Relaxed structures from a DFT study of these cases:
- B on Si's site with added H near the interface of nitrided SiO2 on 4H-SiC(11-20)
- B on Si's site near the interface of nitrided SiO2 on 4H-SiC(11-20)

They can include metastable forms and reference structures, such as a clean host or a free molecule. Learned potentials proposed many of the starting structures, and made any amorphous part.

A periodic cell (BC68H5N12O60Si106, charge +1, net moment 1 μB), relaxed in r2SCAN:
252
Lattice="10.6618 0 0 0 10.0772 0 0.2082 1.0451 27.3764" pbc="T T T"
Si 2.636 0.168 0.596
C 2.726 2.127 0.561
Si 0.951 2.876 0.633
Si 8.018 0.394 0.726
Si 9.954 5.382 0.679
Si 6.197 7.812 0.706
C 6.305 9.684 0.7
Si 6.272 2.848 0.779
N 0.878 4.639 0.85
Si 4.591 5.282 0.774
Si 0.936 7.839 0.767
N 7.857 2.145 0.906
N 6.215 4.601 0.894
N 4.625 7.033 0.905
N 10.011 7.133 0.897
N 1.007 9.602 0.85
C 0.044 2.123 2.132
C 8.937 4.662 2.121
C 7.206 7.167 2.149
C 3.62 9.654 2.127
Si 0.077 0.234 2.169
Si 5.378 0.259 2.197
C 5.35 2.141 2.243
Si 3.586 2.74 2.2
Si 8.915 2.772 2.172
C 3.585 4.637 2.218
Si 1.822 5.268 2.198
Si 7.167 5.279 2.193
C 1.876 7.149 2.216
Si 3.647 7.748 2.205
Si 8.981 7.794 2.177
C 8.964 9.695 2.158
Si 2.721 0.213 3.709
Si 8.071 0.243 3.731
C 2.697 2.112 3.728
C 8.066 2.145 3.749
Si 0.922 2.747 3.719
C 0.937 4.639 3.746
Si 9.824 5.277 3.721
C 9.832 7.178 3.748
Si 0.959 7.788 3.749
Si 6.299 7.793 3.727
C 0.941 9.681 3.74
C 6.288 9.685 3.729
Si 6.274 2.761 3.759
C 6.287 4.655 3.757
Si 4.497 5.269 3.758
C 4.519 7.17 3.766
Si 0.063 0.234 5.279
Si 5.396 0.233 5.269
C 0.053 2.127 5.276
C 5.384 2.127 5.288
Si 3.603 2.745 5.272
Si 8.942 2.755 5.284
C 3.607 4.635 5.291
C 8.942 4.644 5.272
Si 1.829 5.267 5.28
Si 7.167 5.276 5.284
C 1.844 7.164 5.287
C 7.178 7.17 5.274
Si 3.622 7.791 5.287
Si 8.952 7.794 5.28
C 3.616 9.68 5.268
C 8.947 9.682 5.278
C 2.719 2.127 6.825
C 8.051 2.129 6.828
Si 0.943 2.75 6.814
Si 6.273 2.752 6.819
C 0.945 4.639 6.823
C 6.277 4.641 6.824
Si 4.5 5.27 6.822
Si 9.833 5.273 6.81
C 4.507 7.167 6.831
C 9.84 7.167 6.819
Si 0.954 7.791 6.816
Si 6.281 7.793 6.804
C 0.95 9.679 6.829
C 6.279 9.68 6.816
Si 2.725 10.311 6.813
Si 8.058 10.312 6.814
C 7.177 7.163 8.341
Si 8.955 7.788 8.348
Si 5.388 10.312 8.348
C 5.381 2.124 8.355
C 10.719 2.126 8.362
Si 8.941 2.748 8.361
Si 3.608 2.752 8.363
C 3.61 4.641 8.365
C 8.943 4.638 8.356
Si 1.835 5.271 8.352
Si 7.167 5.267 8.352
C 1.847 7.166 8.353
Si 3.618 7.794 8.361
C 3.611 9.682 8.368
C 8.948 9.677 8.359
Si 10.724 10.31 8.368
C 2.719 2.135 9.925
C 8.046 2.121 9.907
Si 0.937 2.748 9.9
Si 6.266 2.737 9.885
C 0.946 4.637 9.896
C 6.269 4.623 9.887
Si 4.504 5.273 9.892
Si 9.83 5.263 9.889
C 4.515 7.171 9.91
C 9.864 7.161 9.881
Si 0.978 7.792 9.885
Si 6.28 7.802 9.869
C 0.953 9.68 9.928
C 6.279 9.68 9.889
Si 2.728 10.315 9.913
Si 8.059 10.306 9.892
C 7.278 7.102 11.264
C 5.387 2.118 11.432
C 10.71 2.121 11.445
C 8.932 4.616 11.437
C 3.626 4.665 11.45
Si 7.16 5.249 11.407
Si 1.839 5.267 11.417
C 1.874 7.176 11.425
Si 8.991 7.802 11.41
C 8.941 9.685 11.443
Si 5.406 10.277 11.438
Si 8.922 2.725 11.453
Si 3.604 2.759 11.463
Si 3.668 7.809 11.457
C 3.61 9.696 11.474
Si 10.72 10.307 11.472
Si 9.835 5.282 12.937
C 8.004 2.105 13.032
Si 0.883 2.717 13.012
Si 6.25 2.762 12.965
C 0.925 4.622 12.963
C 6.26 4.653 12.991
Si 4.508 5.325 12.986
C 4.683 7.228 13.047
C 9.887 7.171 12.951
Si 0.99 7.802 12.956
C 6.281 9.573 12.987
Si 2.71 10.339 13.022
Si 8.045 10.268 13.003
C 2.669 2.151 13.066
C 0.954 9.684 13.09
B 6.175 7.931 13.283
N 7.224 7.23 14.102
N 2.034 7.111 14.217
N 10.558 2.021 14.331
N 5.228 2.146 14.258
N 3.499 4.674 14.341
N 9.003 9.596 14.342
Si 1.848 5.373 14.379
Si 7.209 5.44 14.382
Si 3.582 7.844 14.396
Si 8.88 7.855 14.375
Si 5.368 10.457 14.375
Si 8.962 2.773 14.522
Si 3.654 2.892 14.478
C 8.958 4.696 14.517
C 3.665 9.678 14.54
Si 10.588 10.341 14.566
H 3.133 10.034 15.43
O 6.391 10.174 15.586
O 0.874 5.225 15.701
O 9.507 7.129 15.717
H 8.387 2.303 15.802
O 6.444 5.082 15.774
Si 9.919 5.536 15.892
H 3.929 6.146 15.923
O 4.101 7.131 15.949
O 3.183 2.566 16.023
O 0.439 9.903 16.08
O 4.201 4.738 17.118
Si 5.816 5.048 17.237
Si 6.382 10.006 17.157
Si 3.347 3.372 17.433
O 9.512 5.1 17.396
Si 4.648 7.562 17.548
O 5.074 9.087 17.478
O 7.723 9.296 17.623
Si 0.53 9.993 17.714
O 6.328 1.356 17.846
O 5.863 6.557 17.831
O 0.442 1.474 18.1
O 1.909 3.641 18.08
O 6.483 3.952 18.183
O 1.945 9.412 18.261
O 3.401 7.309 18.505
O 4.231 2.607 18.556
O 10.059 9.189 18.562
Si 5.839 2.573 18.75
Si 0.95 2.701 19.005
Si 9.86 5.056 18.977
Si 8.512 9.297 19.034
O 0.423 6.074 19.311
O 10.31 3.563 19.405
Si 2.719 8.518 19.372
O 7.88 8.046 19.83
O 8.602 5.516 19.896
O 8.257 10.623 19.934
O 3.967 9.297 20.033
O 1.809 2.197 20.268
O 6.333 2.385 20.251
O 1.77 7.925 20.529
Si 0.646 6.79 20.758
Si 8.422 6.872 20.792
Si 7.214 1.229 20.982
O 9.891 7.41 21.245
O 6.141 10.168 21.432
Si 4.561 9.783 21.466
Si 2.342 1.849 21.745
O 3.732 1.041 21.791
O 1.028 5.701 21.892
O 7.45 6.619 22.04
O 8.065 1.96 22.143
O 1.173 0.979 22.458
O 4.309 8.587 22.518
O 2.657 3.171 22.624
O 9.687 4.11 22.647
O 7.003 4.215 22.948
Si 8.331 3.28 23.061
Si 0.181 5.152 23.171
Si 6.831 5.791 23.307
O 5.295 6.308 23.553
Si 4.94 7.887 23.836
O 10.172 6.365 23.967
O 6.394 8.538 24.042
Si 1.019 10.846 24.06
Si 2.323 3.394 24.196
O 1.216 4.553 24.245
O 10.13 10.722 24.422
O 1.911 9.592 24.509
O 8.592 2.795 24.587
O 7.686 5.985 24.675
O 1.643 2.063 24.808
O 8.884 8.262 25.042
O 7.559 10.528 25.009
O 3.612 3.738 25.086
Si 9.095 6.663 25.117
O 4.005 8.229 25.121
Si 8.898 1.331 25.197
Si 7.428 8.938 25.192
Si 2.846 9.177 25.762
Si 4.05 3.988 26.619
O 9.54 6.122 26.576
O 6.899 8.397 26.613
O 3.392 10.492 26.608
O 9.178 1.301 26.782
O 5.601 3.468 26.827
H 0.413 3.609 26.777
O 4.116 5.617 26.841
O 1.885 8.369 26.785
H 5.974 11.079 27.187

A periodic cell (BC68H5N12O60Si106), relaxed in r2SCAN:
252
Lattice="10.6618 0 0 0 10.0772 0 0.2082 1.0451 27.3764" pbc="T T T"
Si 2.629 0.172 0.603
C 2.718 2.132 0.564
Si 0.942 2.882 0.639
Si 8.01 0.401 0.73
Si 9.944 5.387 0.683
Si 6.191 7.817 0.716
C 6.297 9.69 0.705
Si 6.261 2.854 0.785
Si 4.582 5.287 0.781
Si 0.929 7.843 0.775
N 7.847 2.152 0.911
N 0.87 4.645 0.853
N 6.206 4.607 0.9
N 4.617 7.039 0.909
N 10.003 7.138 0.902
N 0.999 9.606 0.854
C 0.035 2.128 2.135
C 8.928 4.668 2.125
C 3.613 9.659 2.131
Si 0.069 0.239 2.175
Si 5.37 0.264 2.204
C 5.342 2.147 2.248
Si 3.577 2.745 2.206
Si 8.906 2.778 2.178
C 3.576 4.642 2.222
Si 1.813 5.273 2.206
Si 7.158 5.285 2.201
C 1.868 7.154 2.222
C 7.198 7.172 2.156
Si 3.639 7.753 2.212
Si 8.973 7.799 2.185
C 8.956 9.701 2.16
Si 2.714 0.218 3.716
Si 8.063 0.248 3.739
C 2.688 2.118 3.73
Si 0.913 2.752 3.725
Si 9.816 5.283 3.729
Si 6.292 7.798 3.739
C 0.933 9.687 3.744
C 6.28 9.691 3.732
C 8.058 2.151 3.752
Si 6.265 2.767 3.767
C 0.929 4.645 3.75
C 6.279 4.661 3.762
Si 4.488 5.274 3.765
C 4.511 7.175 3.769
C 9.824 7.184 3.753
Si 0.951 7.793 3.759
Si 0.055 0.239 5.287
Si 5.389 0.238 5.278
C 0.045 2.133 5.278
C 5.376 2.134 5.292
Si 3.595 2.75 5.279
Si 8.933 2.761 5.292
C 3.598 4.64 5.292
C 8.933 4.65 5.276
Si 1.821 5.272 5.288
Si 7.158 5.283 5.295
C 1.835 7.17 5.292
C 7.169 7.177 5.284
Si 3.615 7.796 5.296
Si 8.943 7.799 5.291
C 3.608 9.685 5.269
C 8.94 9.688 5.282
C 2.711 2.132 6.823
C 8.043 2.135 6.83
Si 0.936 2.756 6.819
Si 6.265 2.76 6.828
C 0.936 4.644 6.826
C 6.269 4.649 6.83
Si 4.491 5.276 6.829
Si 9.824 5.279 6.82
C 4.497 7.172 6.833
C 9.83 7.173 6.826
Si 0.945 7.795 6.827
Si 6.275 7.796 6.827
C 0.942 9.684 6.831
C 6.272 9.685 6.817
Si 2.718 10.315 6.819
Si 8.049 10.318 6.823
C 5.376 2.135 8.358
C 10.71 2.131 8.361
Si 3.601 2.758 8.367
Si 8.933 2.757 8.367
C 3.601 4.646 8.363
C 8.934 4.644 8.36
Si 1.826 5.277 8.361
Si 7.158 5.28 8.368
C 1.832 7.172 8.359
C 7.166 7.172 8.364
Si 3.611 7.796 8.372
Si 8.94 7.792 8.363
C 3.605 9.687 8.363
C 8.941 9.683 8.364
Si 5.383 10.317 8.355
Si 10.716 10.315 8.375
C 2.709 2.132 9.915
C 8.04 2.131 9.909
Si 0.932 2.754 9.902
Si 6.26 2.76 9.896
C 0.934 4.643 9.898
C 6.27 4.65 9.903
Si 4.497 5.281 9.897
Si 9.818 5.273 9.9
C 4.507 7.176 9.901
C 9.828 7.168 9.899
Si 0.953 7.79 9.901
Si 6.285 7.793 9.92
C 0.943 9.682 9.929
C 6.274 9.683 9.881
Si 2.722 10.312 9.914
Si 8.047 10.314 9.896
C 5.38 2.128 11.423
C 10.701 2.129 11.443
C 8.914 4.643 11.444
C 3.619 4.655 11.435
Si 1.839 5.269 11.425
C 1.863 7.175 11.418
Si 8.921 7.782 11.428
C 8.948 9.679 11.448
Si 5.399 10.289 11.426
Si 3.597 2.762 11.455
Si 8.914 2.75 11.452
Si 7.132 5.313 11.45
C 7.126 7.211 11.492
Si 3.67 7.788 11.469
C 3.603 9.688 11.458
Si 10.717 10.311 11.473
Si 9.841 5.274 12.949
C 9.898 7.174 12.949
B 6.324 7.768 12.918
C 6.287 9.576 12.934
Si 7.99 10.29 12.919
C 2.668 2.139 13.043
C 8.007 2.107 13.026
Si 0.9 2.731 12.998
Si 6.238 2.762 12.972
C 0.933 4.628 12.974
C 6.256 4.636 13.004
Si 4.503 5.317 12.986
C 4.681 7.199 12.993
Si 1.017 7.775 12.975
Si 2.721 10.331 13.011
C 0.943 9.67 13.089
N 2.066 7.099 14.216
N 7.25 7.155 14.156
N 10.574 2.012 14.321
N 5.233 2.109 14.252
N 3.505 4.622 14.305
Si 5.373 10.407 14.337
Si 1.898 5.372 14.404
Si 7.192 5.415 14.422
Si 8.863 7.707 14.375
Si 3.67 7.801 14.435
N 8.967 9.578 14.399
Si 8.976 2.769 14.512
Si 3.659 2.868 14.465
C 8.972 4.665 14.53
C 3.67 9.669 14.482
Si 10.669 10.361 14.564
H 8.406 9.854 15.216
H 3.173 10.007 15.401
O 6.4 10.118 15.572
O 0.902 5.181 15.711
O 9.562 7.089 15.73
H 8.416 2.238 15.78
O 6.455 4.96 15.795
Si 9.955 5.483 15.901
O 4.205 7.307 15.894
O 3.151 2.527 15.998
O 0.407 9.911 16.095
O 4.15 4.696 17.127
Si 5.735 5.063 17.216
Si 6.376 10.027 17.163
Si 3.33 3.335 17.41
O 9.531 5.045 17.401
Si 4.633 7.591 17.416
O 5.126 9.123 17.606
O 7.78 9.371 17.574
Si 0.529 9.989 17.735
O 6.382 1.419 17.773
O 5.836 6.571 17.782
O 0.378 1.461 18.128
O 1.89 3.589 18.073
O 6.407 4.004 18.232
O 1.955 9.456 18.269
O 3.412 7.345 18.446
O 4.207 2.525 18.519
O 10.074 9.154 18.573
Si 5.816 2.583 18.715
Si 0.939 2.68 19.015
Si 9.862 5.032 18.982
Si 8.519 9.295 19.011
O 0.419 6.061 19.303
Si 2.745 8.514 19.335
O 10.315 3.553 19.451
O 7.873 8.034 19.781
O 8.604 5.504 19.898
O 8.257 10.603 19.938
O 3.949 9.311 20.056
O 6.303 2.345 20.221
O 1.805 2.166 20.274
O 1.778 7.92 20.492
Si 0.647 6.8 20.732
Si 8.418 6.876 20.761
Si 7.2 1.22 20.963
O 9.887 7.42 21.217
Si 4.557 9.784 21.473
O 6.141 10.159 21.452
Si 2.343 1.839 21.749
O 3.738 1.045 21.829
O 1.022 5.722 21.887
O 7.453 6.639 22.025
O 8.052 1.972 22.119
O 1.171 0.975 22.47
O 4.301 8.593 22.533
O 2.643 3.171 22.624
O 9.683 4.12 22.645
O 7.002 4.23 22.933
Si 8.324 3.286 23.039
Si 0.178 5.166 23.159
Si 6.835 5.806 23.289
O 5.298 6.314 23.551
Si 4.935 7.891 23.841
O 10.173 6.377 23.967
O 6.388 8.54 24.056
Si 1.014 10.85 24.068
Si 2.312 3.4 24.193
O 1.209 4.563 24.239
O 10.124 10.727 24.431
O 1.903 9.596 24.524
O 8.578 2.796 24.569
O 7.687 5.994 24.663
O 1.634 2.071 24.815
O 8.882 8.269 25.05
O 7.551 10.532 25.016
O 3.599 3.746 25.089
Si 9.094 6.669 25.115
O 4 8.228 25.131
Si 8.887 1.34 25.195
Si 7.425 8.942 25.201
Si 2.843 9.178 25.771
Si 4.039 3.994 26.622
O 9.534 6.128 26.576
O 6.899 8.402 26.624
O 3.387 10.496 26.614
O 9.165 1.319 26.781
O 5.592 3.475 26.831
H 0.407 3.617 26.781
O 4.108 5.622 26.846
O 1.881 8.371 26.794
H 5.965 11.082 27.192

A periodic cell (BC68H5N12O60Si106), relaxed in r2SCAN:
252
Lattice="10.6618 0 0 0 10.0772 0 0.2082 1.0451 27.3764" pbc="T T T"
Si 2.634 0.172 0.602
C 2.724 2.133 0.563
Si 0.948 2.884 0.639
Si 8.015 0.402 0.732
Si 9.95 5.389 0.686
Si 6.197 7.818 0.714
C 6.302 9.691 0.703
Si 6.268 2.856 0.786
Si 4.587 5.288 0.781
Si 0.933 7.844 0.773
N 7.854 2.153 0.908
N 0.876 4.646 0.853
N 6.212 4.609 0.898
N 4.622 7.041 0.905
N 10.007 7.139 0.899
N 1.004 9.608 0.85
C 0.041 2.131 2.134
C 8.933 4.67 2.125
C 3.617 9.662 2.129
Si 0.074 0.242 2.174
Si 5.375 0.266 2.204
C 5.347 2.149 2.247
Si 3.582 2.748 2.207
Si 8.911 2.78 2.179
C 3.582 4.645 2.221
Si 1.818 5.276 2.206
Si 7.163 5.287 2.202
C 1.873 7.157 2.22
C 7.203 7.174 2.155
Si 3.644 7.756 2.211
Si 8.978 7.802 2.185
C 8.961 9.703 2.16
Si 2.718 0.222 3.715
Si 8.068 0.252 3.739
C 2.693 2.122 3.729
Si 0.917 2.756 3.726
C 0.933 4.649 3.749
Si 9.819 5.287 3.73
Si 6.296 7.802 3.739
C 0.937 9.69 3.742
C 6.284 9.694 3.731
C 8.062 2.155 3.751
Si 6.27 2.771 3.767
C 6.283 4.665 3.761
Si 4.492 5.278 3.766
C 4.515 7.179 3.768
C 9.828 7.188 3.752
Si 0.955 7.797 3.758
Si 0.058 0.243 5.286
Si 5.393 0.243 5.278
C 0.048 2.138 5.277
C 5.38 2.139 5.291
Si 3.598 2.755 5.28
Si 8.936 2.766 5.292
C 3.602 4.645 5.293
C 8.936 4.655 5.275
Si 1.824 5.277 5.288
Si 7.161 5.288 5.296
C 1.839 7.175 5.29
C 7.172 7.182 5.282
Si 3.618 7.801 5.295
Si 8.947 7.804 5.291
C 3.612 9.69 5.268
C 8.943 9.693 5.279
C 2.714 2.138 6.824
C 8.046 2.142 6.83
Si 0.938 2.761 6.821
Si 6.268 2.766 6.829
C 0.938 4.65 6.825
C 6.271 4.655 6.83
Si 4.494 5.282 6.831
Si 9.826 5.285 6.821
C 4.5 7.178 6.831
C 9.832 7.179 6.824
Si 0.947 7.801 6.825
Si 6.278 7.804 6.827
C 0.945 9.69 6.829
C 6.275 9.692 6.816
Si 2.72 10.321 6.82
Si 8.053 10.324 6.822
C 5.378 2.143 8.359
C 10.712 2.138 8.362
Si 3.603 2.764 8.37
Si 8.934 2.763 8.37
C 3.602 4.652 8.365
C 8.935 4.651 8.358
Si 1.826 5.284 8.361
Si 7.16 5.288 8.368
C 1.834 7.178 8.356
C 7.168 7.18 8.363
Si 3.612 7.804 8.369
Si 8.942 7.801 8.363
C 3.608 9.694 8.364
C 8.943 9.691 8.358
Si 5.387 10.324 8.357
Si 10.718 10.321 8.374
C 2.71 2.14 9.92
C 8.041 2.14 9.909
Si 0.93 2.76 9.906
Si 6.264 2.768 9.897
C 0.934 4.649 9.896
C 6.271 4.659 9.904
Si 4.499 5.288 9.897
Si 9.816 5.282 9.901
C 4.51 7.183 9.898
C 9.828 7.176 9.898
Si 0.95 7.799 9.896
Si 6.291 7.805 9.921
C 0.947 9.69 9.925
C 6.278 9.693 9.878
Si 2.724 10.32 9.916
Si 8.053 10.321 9.9
C 5.383 2.138 11.426
C 10.702 2.135 11.444
C 8.913 4.649 11.443
C 3.616 4.661 11.441
Si 1.834 5.276 11.42
Si 7.137 5.328 11.447
C 1.861 7.182 11.414
Si 3.662 7.804 11.449
Si 8.925 7.804 11.434
C 8.943 9.697 11.436
Si 5.417 10.297 11.432
Si 3.601 2.765 11.459
Si 8.911 2.752 11.462
C 7.128 7.224 11.492
C 3.612 9.702 11.464
Si 10.713 10.314 11.473
Si 9.833 5.296 12.945
B 6.342 7.795 12.923
C 6.298 9.588 12.936
C 8.008 2.118 13.034
Si 0.883 2.721 13.014
Si 6.251 2.772 12.97
C 0.925 4.626 12.964
C 6.257 4.653 13.009
Si 4.509 5.327 12.97
C 4.685 7.209 12.983
C 9.887 7.181 12.955
Si 0.987 7.802 12.954
Si 2.717 10.336 13.016
Si 8.039 10.275 12.993
C 2.67 2.152 13.061
C 0.957 9.687 13.084
N 5.23 2.128 14.25
N 2.053 7.112 14.204
N 7.249 7.19 14.158
N 10.562 2.014 14.33
N 3.507 4.672 14.344
Si 3.628 7.828 14.338
N 8.998 9.59 14.336
Si 5.393 10.422 14.332
Si 1.858 5.379 14.375
Si 7.22 5.454 14.402
Si 8.859 7.831 14.39
Si 8.97 2.777 14.522
Si 3.666 2.883 14.469
C 8.974 4.686 14.525
C 3.685 9.66 14.516
Si 10.578 10.332 14.553
H 3.164 10 15.419
O 6.399 10.18 15.573
O 0.895 5.219 15.706
O 9.552 7.129 15.728
H 8.396 2.296 15.801
O 6.471 5 15.792
H 3.989 6.109 15.82
Si 9.938 5.533 15.883
O 4.145 7.095 15.901
O 3.179 2.551 16.015
O 0.436 9.899 16.076
O 4.21 4.706 17.132
Si 6.382 9.979 17.133
Si 5.827 5.006 17.238
Si 3.346 3.349 17.423
O 9.524 5.085 17.392
Si 4.658 7.519 17.496
O 5.084 9.046 17.452
O 7.727 9.278 17.614
Si 0.531 9.98 17.701
O 5.869 6.52 17.827
O 6.317 1.307 17.871
O 0.442 1.456 18.11
O 1.911 3.625 18.081
O 6.475 3.917 18.212
O 1.948 9.404 18.259
O 3.404 7.29 18.459
O 4.215 2.567 18.552
O 10.065 9.179 18.565
Si 5.821 2.535 18.752
Si 0.951 2.689 19
Si 9.866 5.041 18.965
Si 8.514 9.287 19.02
O 0.432 6.056 19.307
Si 2.736 8.491 19.339
O 10.313 3.551 19.41
O 7.889 8.038 19.831
O 8.614 5.505 19.897
O 8.256 10.608 19.934
O 3.986 9.259 20.02
O 1.804 2.193 20.276
O 6.305 2.352 20.262
O 1.795 7.898 20.511
Si 0.66 6.777 20.745
Si 8.437 6.864 20.785
Si 7.207 1.207 20.977
O 9.907 7.4 21.24
O 6.144 10.139 21.443
Si 4.564 9.754 21.453
Si 2.347 1.833 21.74
O 3.727 1.009 21.774
O 1.036 5.692 21.889
O 7.468 6.615 22.041
O 8.06 1.948 22.138
O 1.174 0.974 22.466
O 4.306 8.57 22.52
O 2.68 3.146 22.63
O 9.687 4.101 22.64
O 7.006 4.21 22.942
Si 8.331 3.27 23.049
Si 0.184 5.142 23.163
Si 6.84 5.786 23.302
O 5.304 6.301 23.554
Si 4.94 7.88 23.838
O 10.177 6.352 23.969
O 6.392 8.533 24.05
Si 1.025 10.841 24.066
Si 2.332 3.384 24.195
O 1.219 4.537 24.233
O 10.137 10.719 24.433
O 1.916 9.586 24.513
O 8.592 2.788 24.578
O 7.691 5.976 24.675
O 1.652 2.055 24.816
O 8.885 8.254 25.037
O 7.564 10.522 25.006
O 3.613 3.742 25.09
Si 9.1 6.655 25.118
O 4.005 8.223 25.125
Si 8.899 1.329 25.199
Si 7.431 8.934 25.196
Si 2.849 9.174 25.77
Si 4.047 3.994 26.625
O 9.542 6.125 26.579
O 6.906 8.402 26.62
O 3.392 10.493 26.611
O 9.171 1.309 26.783
O 5.6 3.476 26.831
H 0.414 3.618 26.779
O 4.115 5.623 26.844
O 1.883 8.372 26.79
H 5.971 11.085 27.189
